Simulation summary

Calculations on Mo(CO)6 adsorbed on a full inhibitor layer of butanoic acid (bound by nPrCOOH → C4H7O* + O* + ½ H2; 3.9 per nm²) on bare (110) face of molybdenum (at a gas pressure of 10 Pa, in a 1.54 nm² simulation cell) with transition-state theory on r²SCAN+rVV10 (remark: not checked against measurements; with estimated vibrations) yield a log10 θ_eq of the intact molecule at 250 °C, neglecting reactions of -8.6. With DFT (LDA), we obtain for wurtzite AlN doped with 16.7% Gd on the cation sites (ε = +2% (biaxial), (0001) film, Al40Gd8N48 SQS supercell, collective wurtzite-to-wurtzite inversion via the layered-hexagonal geometry) (remark: not checked against measurements) a switching barrier E_b of 274.4 meV per formula unit and an energy of the switched state relative to the initial state, with the dopant sites unchanged of 4.6 meV per formula unit. Calculations on antiperovskite AlLa3N (r²SCAN geometry) with DFT-PBEsol (remark: without dispersion, so weakly bound layers or chains may lie too far apart) yield a Fermi velocity averaged over the Fermi surface of 4.90 ×10⁵ m/s. Calculations on a primary O recoil in Al2O3 (corundum, CN = 4 (Al), 190 atoms, 0 K, one run with E_PKA = 24.8 eV, direction [-0.77 -0.23 1 0.05], 53° off a PKA-to-ligand vector, impact parameter b = 0.6 Å to O 2.5 Å ahead) with DFT-r2SCAN (remark: not checked against measurements) yield a stored energy E_stored of the displacement damage after structural relaxation of 11.45 eV. Calculations on the reaction SiH4 → SiH3* + H* (opening one of the surface's Si-Si bonds) on H-terminated Si(100)-(2×1), one H per surface dimer atom (at a gas pressure of 10 Pa, in a 1.18 nm² simulation cell) with transition-state theory on optB88-vdW//r²SCAN+rVV10 (remark: r2SCAN+rVV10 missed its lab check on sticking probabilities) yield a k_B T² d ln k/dT for the reaction from the adsorbed state at 250 °C of 2.24 eV, a decadic logarithm of the rate coefficient in s⁻¹ for reaction out of the adsorbed state at 250 °C of -9.4, a decadic logarithm of the reverse reaction rate constant, k in s⁻¹, at 250 °C of -9.0 and a decadic logarithm of the reaction probability per incident molecule at 250 °C of -21.8. Calculations on the reaction N-H* + HfCp2Me2 → N-Hf(C5H5)2Me* + CH4 (HfCp2Me2 = bis(cyclopentadienyl)dimethylhafnium) at a full inhibitor layer of acetic acid (bound by AcOH + NH2* → C2H3O2* + NH3; 4.3 per nm²) on amorphous Si3N4 with 4.3 NH2 and 4.3 NH per nm² (1.16 nm² cell) with r²SCAN+rVV10 (remark: not checked against measurements; its edge-sharing tetrahedra may be unusually reactive; one patch of a glass that a learned potential made; the slab has a lower form) yield an E(adsorbed products) − E(separated reactants) of 0.71 eV and an overall reaction energy, separated reactants to separated products of -0.53 eV. With DFT-r2SCAN, we obtain for NbN (Fm-3m) (under uniaxial tension along [100], all other stress components relaxed) (remark: in r2SCAN the structure is unstable, or nearly so, even before it's strained) an energy relative to the unstrained structure at 15% tensile strain of 225.0 meV/atom. With optB88-vdW//r²SCAN+rVV10, we obtain for the reaction OH* + Si(nBu)(OH)3 → C4H11O3Si* + H2O (Si(nBu)(OH)3 = butyltrihydroxysilane) on a-HfO2 with a surface OH coverage of 6.7 per nm² (lateral cell area: 1.19 nm²) (remark: r2SCAN+rVV10 missed its lab check on barriers; a lower path may exist; one patch of a glass that a learned potential made) an E_a from the adsorbed state of 0.47 eV and a ΔE‡ relative to the separated reactants of -1.45 eV.